First-principles data

Formula; Case; Theory; Remark; Result
hydroxylated (-111) face of monoclinic-phase HfO2 bearing 2.3 terminal and 2.3 bridging OH groups per square nanometer; "surface Hf atom (bonded to 5 O, and to O of the adsorbate; 1.5 Å below the adsorbate-free surface's top heavy atom) beside intact adsorbed butanal, coverage = 0.76/nm2"; r2SCAN ΔSCF on r2SCAN+rVV10 geometries; "its lab check passed, but had no case like this; a bond of the surface opens; less sure for a transition metal in a compound"; "hafnium 4f7/2 core-electron binding energy shift (ΔCEBE) from the same level in the substrate -0.14 eV; Hf 4f7/2 CLS in the initial-state approximation, relative to the substrate peak -0.34 eV; core-hole screening contribution to the Hf 4f7/2 BE shift relative to the substrate signal 0.20 eV"
amorphous SiO2 with 4.1 OH per nm²; "Hf atom (in C12H33HfN4; bonded to 4 N, and to 2 O of the surface) of reacted Hf(NEtMe)4 (turned into C12H33HfN4 (with H from the slab, on O)), coverage 0.69 per nm²"; HSE06 ΔSCF on r2SCAN+rVV10 geometries; "not checked against measurements; one small patch, and a learned potential made the glass; the surface is metastable, as it has a lower form; other products may be lower; less sure for a transition metal in a compound"; shift in Hf 4f7/2 binding energy from that of Hf with 4 N nearest neighbours in Hf(NEtMe)4 vapour 0.14 eV